{"formula": "a free-standing (001) film of 6 cation layers cut from brookite (Pbca) TiO2", "case": "indexed on a 9.2 × 5.4 × 5.1 Å cell, with 1 × (O replaced by 2 Cl) on each face per 50 Å² cell", "xc": "r2SCAN+rVV10", "remark": "not checked against measurements", "spacing between cation layers 1 and 2 (counted from the surface, mean of both faces) [Å]": 2.612, "spacing between cation layers 2 and 3 (counted from the surface, mean of both faces) [Å]": 2.579, "spacing between cation layers 3 and 4 (counted from the surface, mean of both faces) [Å]": 2.563}
{"formula": "Ga-doped Zn2SnO4 (P4122) with 3.12% of the Zn sites substituted (7.7×10²⁰ cm⁻³)", "case": "periodic neutral impurity centers of point group 2, first coordination shell of 6 O, pristine r2SCAN lattice vectors, non-SOC calculation", "xc": "TASK on r2SCAN geometries", "remark": "not checked against measurements; another form is close in energy, and other methods may prefer it", "Fermi level above the conduction band edge (undoped host with as many electrons in rigid bands) [eV]": 0.888, "density of states at the Fermi level (undoped host with as many electrons in rigid bands) [per eV per cm³]": 1.6e+21}
{"formula": "ZB gallium arsenide", "case": "rhodium interstitial (Rh_i), total magnetic moment 2 μB for q = +1 and 1 μB for q = 0", "xc": "HISS", "remark": "this method missed its lab check", "transition level above valence band (+1/0) [eV]": 1.01, "transition level below conduction band (+1/0) [eV]": 0.71}
{"formula": "(111) surface of CaF2", "case": "reaction Ca(HCOO)* + F* + HCOOH(g) → Ca(HCOO)2* + HF(g) at a top Ca atom (originally bonded to 7 F), 1.52 nm^2 surface supercell", "xc": "ωB97M-V//r2SCAN+rVV10", "remark": "not checked against measurements", "reaction energy of the ligand's uptake [eV]": 0.09}
{"formula": "hydrogen-passivated (2×1) reconstruction of the germanium (001) surface, outside the reaction site", "case": "reaction SnH4(g) → SnH3* + H* (dissociative adsorption; SnH3 goes to the Sn atom and H to the Ge atom) at the two atoms of one dimer (bare Ge and bare Sn), periodic surface cell, 2.56 nm²", "xc": "HSE06-D3(BJ)//r2SCAN+rVV10", "remark": "r2SCAN+rVV10 missed its lab check on barriers; the saddle covers only part of the step", "activation barrier (from the adsorbed state) [eV]": 0.24, "transition-state energy (relative to the separated reactants) [eV]": -0.42}
{"formula": "monoclinic ZrO2", "sg": "P21/c", "case": "As on Zr's site, net spin 1 μB at charge -2 and 0 μB at charge -3", "xc": "r2SCAN", "remark": "one charge is never the lowest (negative U); the same atoms are lower as another defect; from an extrapolated curve; such values missed their lab check", "relaxation energy (charge -3, from the geometry of charge -2) [eV]": 0.91, "Huang Rhys factor (charge -3, from the geometry of charge -2)": 25}
{"formula": "the reaction Pt(CH2CHCH2)2* → Pt(CH2CHCH2)(CH2CHCH)* + H* on Si-terminated PtSi(011) (axes b < a < c) precovered with 3.8 N(CH3)2 per nm²", "case": "1.58 nm² cell", "xc": "harmonic transition-state theory on r2SCAN+rVV10//rev-vdW-DF2", "remark": "the same calculation in rev-vdW-DF2 missed its lab check on clean surfaces' barriers; may be too fast, as any rise to the separated fragments isn't counted", "log10 of the forward rate constant in s⁻¹ (200 °C)": -1.7, "log10 of the forward rate constant in s⁻¹ (300 °C)": 0.9, "log10 of the forward rate constant in s⁻¹ (400 °C)": 2.7, "log10 of the reaction probability per collision from the gas (300 °C, if the layer doesn't block it)": 0.0}
{"formula": "clean Ta(110)", "case": "ordered monolayer of the phosphonic acid C8H19O3P (R-PO(OH)2 → RPO3* + H2, R = octyl), 3.72 molecules per square nanometre, with 2 in the computational cell", "xc": "rev-vdW-DF2", "number of gauche bonds in the tails [per cell]": 0, "mean number of bonds to the surface [per molecule]": 4.5, "mean bond length from the molecule's O to the surface's Ta [Å]": 2.23}
{"formula": "α-Al2O3(0001) after hydroxylation, with 5.1 OH/nm² in terminal and 5.1 OH/nm² in bridging positions", "case": "surface O atom (bonded to Al, and to Si of the adsorbate; 0.1 Å below the adsorbate-free surface's top heavy atom) beside the adsorbed product of the step O-H* + SiH(NMe2)3 → O-SiH(NMe2)2* + HNMe2, adsorbate coverage of 0.73 per nm²", "xc": "r2SCAN on r2SCAN+rVV10 geometries", "remark": "the product may have lower forms", "Bader charge of O (ground state) [e]": -1.62, "Bader charge of O (with the core hole, counting its charge) [e]": -0.89}
{"formula": "amorphous indium gallium zinc oxide with an atomic ratio of In:Ga:Zn = 5:1:6", "case": "Zn atom (bonded to 4 O; 2.59 Å from the defect) at an O vacancy with one H 3.7 Å away (charge -1; as H on metal; the missing O was bonded to 2 In and 2 Zn; the metals nearest to the vacant site are Zn at 1.8 Å, In at 2.0 Å, Zn at 2.3 Å, In at 2.7 Å and In at 3.4 Å)", "xc": "HSE06 on r2SCAN geometries", "remark": "such values missed their lab check; a learned potential made the glass; it may ionize in a larger cell; metals trap two of the electrons, and in HSE06 such forms are almost never as stable as charge +1", "quadrupole coupling C_Q of ⁶⁷Zn [MHz]": 21.4}
{"formula": "low-density non-crystalline InGaZnO4 (mass density 5.53 g/cm³)", "case": "O atom (neighbours Ga at 1.88 Å (which has 4 O), In at 2.04 Å (4 O), In at 2.07 Å (5 O); 2.35 Å from the defect) at an O vacancy (charge +2; the missing O was bonded to 2 In and 1 Ga; nearest metals In at 2.1 Å, In at 2.5 Å, Ga at 2.6 Å, Ga at 3.2 Å and Zn at 3.6 Å)", "xc": "r2SCAN with a full core hole", "remark": "such values missed their lab check; a learned potential made the glass; includes a lasting rearrangement of the glass", "shift of the onset of the O K-edge absorption (relative to the same atom without the defect) [eV]": 0.22, "shift of the centroid of the O K-edge absorption (relative to the same atom without the defect) [eV]": 0.08}
{"formula": "amorphous gallium-zinc oxide (1:1 Ga:Zn)", "case": "Zn atom (bonded to 4 O; 3.62 Å from the defect) at an O vacancy holding one H (charge +1; as H on metal; the missing O was bonded to 2 Ga and 1 Zn; nearest metals Zn at 1.9 Å, Ga at 2.0 Å, Ga at 3.1 Å, Zn at 3.3 Å and Zn at 3.5 Å)", "xc": "LAK on r2SCAN geometries", "remark": "such values missed their lab check; a learned potential made the glass", "quadrupole coupling C_Q of ⁶⁷Zn [MHz]": -14.7}
{"formula": "GaN(0001), with NH2 on three in four of the top Ga atoms and NH3 on the rest, after adsorbing 7.6 HF per nm²", "case": "removal of one surface atom as GaF3(g), 1.05 nm² cell", "xc": "r2SCAN+rVV10", "remark": "not checked against measurements; an upper bound; the polar slab has an unscreened field", "removal energy (at the easiest site found, with any ligands taken from the surface) [eV]": 7.83}
{"formula": "Mo(110), with half a layer of O in threefold hollows (2×1)", "case": "Hf atom (in C12H30HfN3; bonded to 3 N, and to 2 O of the surface) of reacted Hf(NEt2)4 (split into C12H30HfN3 (on O) and C4H10N (on Mo)), coverage 0.55 per nm²", "xc": "PBEsol ΔSCF on r2SCAN+rVV10 geometries", "remark": "not checked against measurements; other products may be lower; less sure for a transition metal in a compound", "core-level Hf 4f7/2 binding-energy shift (relative to Hf bonded to 4 N in gaseous Hf(NEt2)4, after adding the adsorbate-free surface's work function) [eV]": 0.78}
{"formula": "amorphous In-Zn oxide (In:Zn = 2:1)", "case": "In atom (bonded to 6 O at 2.13 to 2.38 Å), defect-free, quenched sample 5", "xc": "r2SCAN with semicore states", "remark": "such values missed their lab check, which had only other elements; a learned potential made the glass", "quadrupole coupling C_Q of ¹¹⁵In [MHz]": 129}
{"formula": "amorphous indium gallium zinc oxide with an atomic ratio of In:Ga:Zn = 2:1:2", "case": "O atom (of a hydroxyl; neighbours Zn at 1.94 Å (which has 4 O), In at 2.06 Å (5 O); H at 0.987 Å; 0.99 Å from the defect) at interstitial H (charge +1; as a hydroxyl; nearest metals Zn at 2.5 Å, In at 2.7 Å, Zn at 2.7 Å, In at 2.8 Å and In at 3.5 Å), smeared by 1 eV, energy axis anchored to the peak position measured for ZnO", "xc": "r2SCAN with a full core hole", "remark": "such values missed their lab check; a learned potential made the glass; includes a lasting rearrangement of the glass", "onset of the O K-edge absorption (where the cross-section reaches 0.25 Mb) [eV]": 533.25, "centroid of the O K-edge absorption (over 528 to 548 eV) [eV]": 539.41, "peak energy of the O K-edge absorption (the only peak) [eV]": 539.0}
{"formula": "adsorbed Ni(CO)2 on Al-terminated NiAl(100)", "xc": "r2SCAN+rVV10//rev-vdW-DF2", "remark": "the same calculation in rev-vdW-DF2 missed its lab check", "formation energy (against Ni(s), CH4(g), H2O(g) and H2(g)) [eV]": 2.05}
{"formula": "clean Re(0001)", "case": "reaction W(CO)6 → W(CO)5* + CO* (dissociative adsorption), periodic surface cell, 1.05 nm²", "xc": "r2SCAN+rVV10", "remark": "not checked against measurements", "adsorption energy before reaction (negative if bound) [eV]": -3.68, "reaction energy (from the separated reactants to the product) [eV]": -3.68, "reaction energy (from the separated reactants to the product, at the best site found) [eV]": -4.48}
{"formula": "β-Si3N4(0001) surface with 6.0 NH2/nm² and 6.0 NH/nm²", "case": "reaction N-Zr(NEtMe)3* + N2H4 → N-Zr(NEtMe)2(NHNH2)* + HNEtMe (co-reactant's ligand exchange; following N-H* + Zr(NEtMe)4 → N-Zr(NEtMe)3* + HNEtMe; the grafted Zr is bonded to one NH and one NH2 of the surface), slab area 1.50 nm² per cell", "xc": "HSE06-D3(BJ)//r2SCAN+rVV10 with a ωB97M-V cluster correction", "remark": "not checked against measurements", "reaction energy (from the separated reactants to the separated products) [eV]": 0.28, "reaction energy (from the separated reactants to the adsorbed products, before desorption) [eV]": 0.21, "desorption energy of the gaseous product [eV]": 0.07}
{"formula": "wurtzite AlN", "sg": "P63mc", "case": "B on Al's site next to Si on Al's site, charge -1, C1 symmetry, local vibrational mode: the 2nd highest of 4, mainly a stretch of N-B, in a phonon gap", "xc": "r2SCAN", "remark": "its lab check passed, but had no case like this", "harmonic wavenumber [cm-1]": 605}
{"formula": "4H-silicon carbide", "case": "pair made of vanadium on the silicon site and a missing silicon atom, ground-state structure at each charge state q", "xc": "DD-r2SCAN", "remark": "the spin is unsure; not checked against measurements", "transition level above valence band (-2/-3) [eV]": 2.78, "pressure coefficient of the transition level's height above the valence band (-2/-3) [meV/GPa]": 16, "pressure coefficient of the transition level's depth below the conduction band (-2/-3) [meV/GPa]": -13}
{"formula": "titanium monosilicide", "sg": "Pnma, orthorhombic", "case": "Ar_i migration, rate-limiting saddle point for migration along [010], 3 Ti + 2 Si around Ar, Ti host atoms displaced from ideal positions", "xc": "r2SCAN", "Bader charge of Ar [e]": -0.43, "Bader volume of Ar [Å³]": 14.6}
{"formula": "elementary step CH3O* + * → HCHO* + H* on Ni2Al3(10-11) with Al termination", "xc": "RPBE//rev-vdW-DF2", "remark": "not checked against measurements", "reaction energy (each species adsorbed separately) [eV]": 0.21}
{"formula": "HZO", "sg": "Pc, monoclinic", "case": "scandium–silicon complex (Sc_Hf–Si_Hf), polar orthorhombic phase, Hf and Zr in alternate (001) planes, charge 0, spin 1/2, about C1 symmetry, nucleus: Zr with 7 O at 2.04 to 2.34 Å, 3.53 Å from the atom with the most spin", "xc": "DD-PBE0 on HSE06 geometries", "remark": "a lower, rearranged state exists; the isotropic part is numerically unsure by about 3 MHz; the isotropic part lacks core polarization", "isotropic ⁹¹Zr hyperfine coupling a [MHz]": 3.37}